DFT results

When the reaction CH2CN* → CHCN* + H* on Hf/N-terminated HfN(100) is calculated with rev-vdW-DF2, the transition-state C–H bond length for the bond being broken is 1.64 Å, the ν‡ (magnitude of the imaginary frequency, fixed slab) is 1114 1/cm, the Bader charge on the adsorbate in the transition state (net) is -1.30 e and the change in forward activation energy on including zero-point energy is -0.18 eV.

When the etch step (*O)Si(OH)3 + H2O(g) → *OH + Si(OH)4(g) (H2O breaking the last Si-O back bond, with a neighbouring group of the surface as the proton's relay; once the site has reacted with 2 H2O) on amorphous SiO2 terminated with free OH groups at 1.4 per nm² (Si center with Si-O distances of 1.62, 1.63, 1.63 and 1.64 Å before reaction, 1.64 Å bond cleaved, 1.45 nm² simulation cell) is calculated with r2SCAN+rVV10 (remark: one patch of a glass that a learned potential made; one site of one small amorphous model; the surface is metastable, as it has a lower form), the outward surface dipole change per cell from before to after the step, with any gas-phase product removed is 0.10 e Å.

When a CuYP2S6 monolayer with the CuInP2S6 prototype structure (in a form with the mobile ion in the middle plane, moved towards the phosphorus, on the polar form's lattice) is calculated with DFT-LDA (remark: not checked against measurements), the energy relative to the polar phase is 110.19 meV per 10-atom cell.

We ran LAK ΔSCF on r2SCAN geometries on an O atom (of a hydroxyl; neighbours Zn at 1.96 Å (which has 5 O), Zn at 2.08 Å (4 O); H at 0.970 Å; 0.97 Å from the defect) at interstitial H (charge -1; as a hydroxyl; nearest metals Ga at 2.5 Å, Zn at 2.6 Å, Zn at 2.8 Å, Zn at 2.8 Å and Ga at 3.1 Å) in amorphous gallium zinc oxide with an atomic Ga:Zn ratio of 1:1 (remark: a learned potential made the glass; metals trap two of the electrons; includes a lasting rearrangement of the glass; without the cell's charged background, about 0.2 eV higher per unit of positive charge) and found that its O 1s chemical shift in binding energy, referenced to the average of all O sites in the defect-free film is 0.16 eV.

When P diffusion in the fcc Rh matrix, away from grain boundaries is calculated with RPBE (remark: the same calculation in r2SCAN missed its lab check), the P_Rh–V_Rh pair migration barrier is 0.65 eV and the migration barrier of the P interstitial or interstitialcy is 1.97 eV.

We ran DFT (PBEsol) on C interstitial transport along the (131) twin in C54-structured TiSi2 (taking a as the shortest and c as the longest cell axis) (remark: not checked against measurements) and found that its defect segregation energy with respect to bulk TiSi2 (negative = bound) is -1.22 eV.

When the band of the O-H stretch of weakly hydrogen-bonded OH bonded to Ga (one mode per cell) at the reacting site before the step O-H* + O-SiH2(NHtBu)* → (O)2SiH2* + tBuNH2 (earlier: SiH2(NHtBu)2 binds at O-H and loses NHtBu as tBuNH2) on amorphous InGaZnO4 surface with 6.9 OH groups per nm² (computational cell 1.2 nm² in area) is calculated with r2SCAN+rVV10 (remark: such values missed their lab check in r2SCAN+rVV10; one small patch, and a learned potential made the glass; rough for a hydrogen-bonded group), the anharmonic wavenumber estimated from a Morse potential is 3630 1/cm.

We ran ωB97M-V/SMD//B3LYP-D4 on the second intermediate in the aqueous cleavage of the Si-C bond of SiF3-CH2NH2 (a cluster model of a low-k film, as made or after a plasma) by F⁻ (3 further explicit waters, etchant at 1 mol/L, associative path; at this point: adduct) and found that its bond order (Wiberg) of the Si–C linkage to the departing fragment is 0.63, its intrinsic atomic orbital (IAO) charge on the Si center is 1.87 e, its IAO charge q(C) of the leaving atom is -0.58 e and its bond order (Wiberg) of the new Si–O linkage is 0.54.

We ran r2SCAN+rVV10 on Ru_Se in free-standing monolayer 2H-MoSe2 and found that its ground-state charge for electron chemical potential at midgap is 0.00 e.

We ran r2SCAN meta-GGA on an O atom (bonded to 2 In and 1 Ga; 2.56 Å from the defect) at an O vacancy (charge 0; the missing O was bonded to 1 In and 2 Ga; nearest metals Ga at 1.5 Å, Ga at 1.6 Å, In at 2.3 Å, Zn at 2.9 Å and Zn at 2.9 Å) in a-InGaZnO (In:Ga:Zn = 1:2:1) (remark: not checked against measurements; a learned potential made the glass; with the core hole its sign may differ) and found that its O 1s binding energy shift without final-state effects, relative to the O average in the defect-free film is -0.11 eV and its O 1s binding energy shift without final-state effects, relative to the same atom in the absence of the defect is 0.14 eV.

We ran r2SCAN meta-GGA on an O atom (bonded to 4 In; 3.47 Å from the defect) at an O vacancy holding one H (charge +1; as H on metal; the missing O was bonded to 2 In and 2 Zn; nearest metals Zn at 1.7 Å, Zn at 1.8 Å, In at 2.5 Å, In at 2.7 Å and Zn at 3.6 Å) in a-InGaZnO (In:Ga:Zn = 3:1:1) (remark: not checked against measurements; a learned potential made the glass; without the cell's charged background, about 0.2 eV higher per unit of positive charge; with the core hole its sign may differ) and found that its O 1s binding energy shift without final-state effects, relative to the O average in the defect-free film is 0.76 eV and its O 1s binding energy shift without final-state effects, relative to the same atom in the absence of the defect is 0.15 eV.

When the etch step F(g) → F (on its neighbour Ge), with the surface's Ge-Ge parted (the first reaction of F• near the Ge-Ge chain bond of (*Ge)(*GeF)2GeF) on Ge(110) with every top Ge atom bearing a single F (periodic surface cell, 1.36 nm² in area) is calculated with rev-vdW-DF2//r2SCAN+rVV10 (remark: not checked against measurements), the reaction energy relative to the separated reactants is -3.26 eV.

We ran r2SCAN meta-GGA on a B self-interstitial (B_i) in cubic BN (μ_tot(q = +2) = 1 μB, μ_tot(q = +1) = 0 μB) (remark: one charge is never the lowest (negative U)) and found that its total mass-weighted distortion ΔQ (+2/+1) is 3.97 amu^½ Å and its max. atomic displacement, +2/+1 is 0.89 Å.

We ran r2SCAN on r2SCAN+rVV10 geometries on the reaction As-Se + H2 → As-H + H-Se of one molecule with one As-Se bond in amorphous As2Se3 network (single typical site: bond length 2.45 Å, As under attack with 3 Se neighbors, departing Se with 2 As neighbors and a bond angle of 85°) (remark: not checked against measurements; a learned potential made the glass) and found that its reactant complex energy with respect to the isolated molecule and the empty glass is 0.60 eV.

We ran r2SCAN+rVV10 on antipolar orthorhombic Pbca ZrO2 with a zinc cation fraction of 3.12% and a compensating oxygen-vacancy concentration of 1.56% of O sites (epitaxially strained to the (001) plane of the polar phase at -2% biaxial strain, in its own lowest-energy orientation, single Zr31ZnO63 SQS) and found that its unit-cell volume per cation site is 33.64 Å^3 and its σin-plane, mean (+ tensile, − compressive) is 0.0 GPa.

We ran r2SCAN+rVV10 on the band of the antisymmetric deformation of CH3 bonded to C (mixed with the scissor of CH2 bonded to two C; 3 modes per cell) at the reacting site after the step N-H* + Si(nPr)(OMe)3 → N-Si(nPr)(OMe)2* + MeOH on β-Si3N4(0001) with 6.0 NH2 and 6.0 NH per nm² (1.5 nm² cell) (remark: such values missed their lab check in r2SCAN+rVV10; the product may have lower forms) and found that its harmonic wave number of the lowest-energy mode in the band is 1478 1/cm and its upper end of the band's harmonic frequency range is 1494 1/cm.

We ran BEEF-vdW on rev-vdW-DF2 geometries on an ordered monolayer of the phosphonic acid C18H39O3P (R-PO(OH)2 → RPO3* + H2, R = octadecyl) on bare Ag(111) (3.47 molecules per nm², 1 per cell) (remark: this kind of calculation missed its lab check; such changes were mostly too negative) and found that its work-function modification Δϕ due to the coating is 0.39 eV.

We ran RPBE on a single Zr adatom at an A step (with a square microfacet) of Ni(111) (remark: the same calculation in r2SCAN+rVV10 missed its lab check on metal adatoms) and found that its adatom binding energy at the foot of the step, relative to the free atom (negative if bound) is -6.818 eV.

We ran transition-state theory on r2SCAN+rVV10 on the isolated Hf adatom on Ir(111) at an A step (square microfacet) (remark: this method missed its lab check on barriers) and found that its downhill hop rate across the step edge, per path, 25 °C is 9e-05 s⁻¹, its downhill hop rate across the step edge, per path, 100 °C is 0.18 s⁻¹, its downhill hop rate across the step edge, per path, 250 °C is 990 s⁻¹ and its downhill hop rate across the step edge, per path, 400 °C is 120000 s⁻¹.

We ran r2SCAN meta-GGA on AlAs (space group F-43m) (fully relaxed (001)[100] shear deformation) and found that its strain energy at 21% shear strain is 180.4 meV/atom, its strain energy at 24.5% shear strain is 242.7 meV/atom, its strain energy at 28% shear strain is 310.7 meV/atom, its strain energy at 31.5% shear strain is 384.3 meV/atom, its strain energy at 35% shear strain is 458.4 meV/atom and its strain energy at 38.5% shear strain is 557.0 meV/atom.

When the recoil ejection of SiF from the surface of (100)-oriented Si slab with a 2×1 reconstruction and every dimer atom singly terminated by F (50° off-normal (outward) kick at a random open azimuth on the entire SiF unit, its Si 1.51 Å under the highest atom and 3-fold Si-Si bonded to the surface, 1.18 nm² surface cell at 0 K) is calculated with PBEsol on r2SCAN geometries (remark: the same calculation in r2SCAN missed its lab check on differences between elements' cohesive energies), the frozen-fragment dissociation energy for loss of neutral SiF is 6.13 eV.

When CH3OH* → CH3O* + H* on Ru(10-15) with 2.4 nm⁻² of preadsorbed N,N'-dimethylacetamidinate (1.69 nm² cell, Me-amd: N,N'-dimethylacetamidinate) is calculated with rev-vdW-DF2, the transition-state O–H bond length for the bond being broken is 1.43 Å, the ν‡ (magnitude of the imaginary frequency, fixed slab) is 1159 1/cm, the Bader charge on the adsorbate in the transition state (net) is -0.42 e and the change in forward activation energy on including zero-point energy is -0.23 eV.

When the reaction Ni* + pyridine(g) → Ni(py)* (py = pyridine) at a top Ni atom (originally bonded to 5 F) on (110) facet of NiF2 (periodic surface cell, 1.20 nm² in area) is calculated with r2SCAN+rVV10 (remark: not checked against measurements), the reaction energy of the ligand uptake step is -2.01 eV.

When an In atom (with a share of the trapped electrons; neighbours O at 2.14, 2.18, 2.20 and 2.51 Å; nearest metal Ga at 2.67 Å; 1.65 Å from the defect) at an O vacancy (charge 0; the missing O was bonded to 1 In and 2 Ga; nearest metals Ga at 1.5 Å, In at 1.6 Å, Ga at 2.6 Å, Ga at 3.3 Å and In at 3.4 Å) in amorphous indium gallium oxide with an atomic In:Ga ratio of 1:1 is calculated with HSE06 on r2SCAN geometries (remark: such values missed their lab check, which had only other elements; a learned potential made the glass), the ¹¹⁵In quadrupole coupling C_Q (eQV_zz/h) is -297 MHz and the electric field gradient asymmetry parameter is 0.85.